Cd4BeTe5 in I-4
functional: r²SCANh
computed bandgap: 2.08 eV

VO in Pmmn, (010) surface, on: cation
functional: r²SCAN+U
H adsorption energy at a metal or metalloid cation site: 0.06 eV

As$_{3}$In$_{5}$Se$_{3}$ in Pmm2, (110) face
functional: r²SCAN+rVV10
surface energy σ: 0.68 J/m2

Ta$_{2}$Te in P4/nmm
functional: r²SCAN+D4
volumetric mass density: 12.44 g/cm3
ΔE vs. competing phases: 11 meV atom⁻¹
electronic DOS g(E$_{F}$): 0.83 per eV per atom

Ag$_{7}$Cr$_{8}$CuHf$_{8}$S$_{32}$ in Fmm2, (111) face
functional: DFT-r2SCAN
remark: perhaps lowered by a distortion
surface energy σ: 0.79 J/m2

N$_{3}$Sc$_{2}$Ti$_{2}$ in C2/m
functional: DFT-r2SCAN
volumetric mass density: 4.54 g/cm3
ΔE vs. competing phases: 94 meV atom⁻¹
cohesive energy per atom: 6.32 eV/atom
electronic DOS g(E$_{F}$): 0.42 per eV per atom

Ga$_{2}$MoO$_{6}$ in P4$_{2}$/mnm, gap: HSE06, wavelength: 589, thickness: 500
functional: r²SCAN with independent particles and HSE06's gap, where absorption reaches 1 per μm
remark: 0.87 eV above the gap
optical absorption edge taken at α = 1 μm⁻¹: 2.87 eV

AlSi$_{7}$Zr$_{16}$ in I422
functional: DFT-r2SCAN
volumetric mass density: 5.94 g/cm3
ΔE vs. competing phases: 5 meV atom⁻¹
cohesive energy per atom: 6.07 eV/atom
electronic DOS g(E$_{F}$): 0.50 per eV per atom

In$_{3}$ScSe$_{6}$ in R3, start: r²SCAN
functional: GW (G₀W₀@r²SCAN)
computed bandgap: 1.29 eV

CoTc$_{3}$ in P6$_{3}$/mmc, (30$\bar{3}$1) face
functional: DFT-r2SCAN
workfunction: 4.82 eV

Ca$_{2}$Mn$_{3}$O$_{8}$ in C2/m
functional: a learned potential, harmonic, on a structure that the potential relaxed and DFT didn't
frequency of the softest zone-centre optic mode with a machine-learning interatomic potential (negative when imaginary): 198 cm-1
highest Γ-point phonon frequency without LO-TO splitting (machine-learning potential): 686 cm-1
lowest phonon frequency at cell-doubling wavevectors from a machine-learning potential (negative if imaginary): 83 cm-1
frequency of the most unstable phonon mode with a machine-learned interatomic potential (negative, or 0 if all modes are stable): 0 cm-1
highest phonon frequency from a machine-learned interatomic potential: 720 cm-1
first moment of the normalised phonon DOS from a machine-learned potential: 400 cm-1

KO$_{14}$V$_{8}$ in Pmc2$_{1}$
functional: DFT-r2SCAN
volumetric mass density: 4.66 g/cm3
ΔE vs. competing phases: 160 meV atom⁻¹
cohesive energy per atom: 5.87 eV/atom
electronic DOS g(E$_{F}$): 0.12 per eV per atom

TmCo2Si2 in I4/mmm
functional: DFT-r2SCAN
formation energy from the elements: -0.78 eV/atom

O$_{13}$Re$_{2}$S$_{2}$ in Pba2
functional: r²SCAN+rVV10
volumetric mass density: 4.54 g/cm3
ΔE vs. competing phases: -54 meV atom⁻¹
cohesive energy per atom: 4.96 eV/atom

Al$_{7}$La$_{3}$Pt$_{4}$ in C2/m
functional: r²SCAN+rVV10
volumetric mass density: 8.44 g/cm3
ΔE vs. competing phases: 46 meV atom⁻¹
cohesive energy per atom: 5.52 eV/atom
electronic DOS g(E$_{F}$): 0.48 per eV per atom

LaMg5Ga2 in Immm, (103) surface
functional: r²SCAN+rVV10
workfunction: 4.01 eV

Al$_{2}$PdZr$_{2}$ in P4/mbm
functional: DFT-r2SCAN
formation energy from the elements: -0.67 eV/atom

Ge$_{7}$SnTe$_{8}$ in R3m, interstitial Na atom
functional: the study of a defect (r²SCAN+rVV10, against HSE06's band edges)
ΔH$_{f}$ of the defect at E$_{F}$ = E$_{VBM}$ + E$_{g}$/2 in its most favorable growth limit: 1.94 eV
interstitial formation energy at mid-gap (elemental reference): 0.18 eV

HfCoPt2 in P4/mmm
functional: DFT-r2SCAN
volumetric mass density: 17.21 g/cm3
ΔE vs. competing phases: 22 meV atom⁻¹
cohesive energy per atom: 6.47 eV/atom
electronic DOS g(E$_{F}$): 0.24 per eV per atom

Ga2TeSe2 in Cc
functional: DFT-r2SCAN
formation energy from the elements: -0.58 eV/atom

Ga$_{2}$O$_{7}$Ti$_{2}$ in P2$_{1}$/c
functional: DFT-HSE06
computed smallest direct gap: 5.08 eV
computed band gap with SOC: 5.03 eV

Hf$_{15}$O$_{32}$Ti in Im$\bar{3}$m
functional: G0W0 with spin-orbit coupling
computed bandgap: 3.83 eV

φ-AgIn2 in I4/mcm, (211) surface
functional: DFT-r2SCAN
surface energy σ: 0.60 J/m2

Ti2Co7 in Fmmm, (101) surface
functional: DFT-r2SCAN
surface energy σ: 2.34 J/m2

quadruple perovskite Cu$_{3}$Mn$_{4}$O$_{12}$Tm in Im$\bar{3}$
functional: DFT-r2SCAN
shear elastic modulus: 115 GPa
Young modulus: 296 GPa

As$_{7}$CrS$_{8}$Si$_{8}$ in P1
functional: r²SCAN+rVV10
volumetric mass density: 3.33 g/cm3
ΔE vs. competing phases: 172 meV atom⁻¹
cohesive energy per atom: 3.97 eV/atom

I$_{2}$O$_{8}$Pr$_{2}$Ti$_{3}$ in Pbcn, (110) face
functional: DFT-r2SCAN
remark: 4f levels left out
ionization potential: 6.53 eV

Al$_{18}$C$_{29}$SZr$_{18}$ in P31m, no spin
functional: DFT-r2SCAN
volumetric mass density: 5.11 g/cm3
cohesive energy per atom: 6.62 eV/atom
electronic DOS g(E$_{F}$): 0.116 per eV per atom

Al$_{2}$Ga$_{2}$Pr in I4/mmm, (110) face
functional: DFT-r2SCAN
surface energy σ: 0.82 J/m2

Cu$_{4}$In in Imma
functional: DFT-r2SCAN
volumetric mass density: 9.12 g/cm3
ΔE vs. competing phases: 42 meV atom⁻¹
cohesive energy per atom: 3.58 eV/atom
electronic DOS g(E$_{F}$): 0.30 per eV per atom

C$_{4}$MoTi$_{4}$ in I4/m
functional: DFT-r2SCAN
formation energy from the elements: -0.81 eV/atom

Zn3Se2S in Cc
functional: DFT-r2SCAN
computed bandgap: 2.10 eV